DFT results

compound & symmetry & system & theory & remark & result \\
\hline
alpha-diniobium carbide & Pnma, #62 & Si-on-C substitution, 1 in 8 & HSE & - & ΔE_sub 3.26 eV \\
Ca2PdH4 (100) & I4/mmm, #139 & 7.0 Å film & MGGAC & - & valence band maximum below the vacuum level 3.35 eV \\
Pd2AuCu3 (110) & P4/mmm, #123 & 6.4 Å film & r²SCAN+rVV10 & - & specific surface energy 1.76 J/m^2 \\
Ta3Te2Se4 & Cm, #8 & - & r²SCAN+D3(BJ) & - & electronic DOS in a window of about ±0.4 eV centered on the Fermi energy 0.352 states/eV per atom; GH 25.58 GPa; modulus of elasticity (Hill average) 62.69 GPa; TaTe2–TaSe2 mixing energy (C2/m endmembers as reference) 9.741 meV per atom; Voigt-Reuss-Hill Poisson ratio ν_VRH 0.225 \\
AuSnSb & R3, #146 & - & vdW-DF2 & - & electronic DOS in a window of about ±0.4 eV centered on the Fermi energy 0.459 states/eV per atom \\
MgCdZnS3 & Cm, #8 & neutral missing S atom (next to 2 Cd, 1 Mg and 1 Zn), 36-atom cell, from the pure elements & GGA-PBEsol & - & formation enthalpy 2.93 eV \\
In4GaBAs6 & P1, #1 & neutral missing In atom (site 2 of 4), 36-atom cell, from the pure elements & HSE & doubtful: it includes the strain energy of another functional's geometry & formation enthalpy 3.47 eV \\
Sn3CdTe4 & Cmmm & - & GGA-PBEsol & - & mass per unit volume 6.820 g/cm^3; mean NN distance 3.072 Å; lattice parameter a 8.739 Å; b-axis lattice constant 12.40 Å; c 4.400 Å; avg. distance from Sn to its 6 NNs 3.119 Å \\
chalcopyrite silver indium selenide (110) & I-42d, #122 & 10.7 Å film & LDA & doubtful: it includes the strain energy of another functional's geometry & specific surface energy 0.42 J/m^2 \\
MgAsP & Pna2_1, #33 & - & GGA-PBEsol & - & transverse sound velocity vt of the polycrystalline aggregate 2.535 km/s; Debye temperature (elastic) 289.8 K \\
Ir3Ni7 & C2/m & (100) surface, 12.6 Å film & HSE & - & vacuum work function 4.43 eV \\
ordered Na0.5Li0.5HS & C2, #5 & neutral missing S atom, 24-atom cell & HSE & - & calculated largest Eg near the Fermi energy 4.575 eV; calculated energy separation between the highest filled and lowest empty states 4.575 eV \\
Ta4W3Mo4 & C2/m, #12 & - & MACE-MPA-0 (machine-learned potential) & - & volume 16.6 Å^3/atom \\
ordered Si0.5Ge0.1875Sn0.3125 & P1, #1 & neutral missing Si atom (site 1 of 8), 32-atom cell & r²SCAN & - & calculated energy separation between the highest filled and lowest empty states 0.000 eV \\
FeRh2Pt & P4/mmm & - & GGA-PBEsol & - & electronic DOS in a window of about ±0.4 eV centered on the Fermi energy 0.989 states/eV per atom; degree of spin polarisation around EF 6.61 %; maximum site-projected spin moment 3.121 Bohr magnetons \\
AgCu6 & I4/mmm & In substituting for Ag, 1 in 5 & HSE & - & electronic DOS in a window of about ±0.4 eV centered on the Fermi energy 0.235 states/eV per atom \\
Au3Cu3Ga & P63/m & - & GGA-PBEsol & - & enthalpy of formation -0.09 eV/atom \\
BeZn2Se2Te (11-20) & P3m1, #156 & 8.0 Å film & GGA-PBEsol & - & specific surface energy 0.43 J/m^2 \\
Sc2Se & P63/mmc & - & r²SCAN+rVV10 & - & electronic DOS in a window of about ±0.4 eV centered on the Fermi energy 1.269 states/eV per atom \\
Ru2IrO6 (10-10) & P-3m1, #164 & 11.9 Å film & HSE & doubtful & calculated minimum direct energy gap 0.554 eV \\
Zr4NbC2N3 & R3m, #160 & Sn-on-Zr substitution (site 2 of 4), 25% Sn & GGA-PBEsol & - & electronic DOS in a window of about ±0.4 eV centered on the Fermi energy 0.229 states/eV per atom \\
LaAuZn2In & I-4m2 & (100) surface, 8.7 Å film & r²SCAN+D4+SOC & doubtful: it includes the strain energy of another functional's geometry & specific surface energy 1.09 J/m^2 \\
MoReSe4 & Pmmn, #59 & - & PBEsol+DMFT & - & highest long-lived on-site d-electron moment in the paramagnetic (PM) phase 0.105 Bohr magnetons; maximum instantaneous local moment of a d shell 1.762 Bohr magnetons; quasiparticle mass renormalization 1.043 \\
KCd2F5 (100) & Immm, #71 & 5.2 Å film & r²SCAN+D3(BJ)-ATM & - & specific surface energy 0.75 J/m^2 \\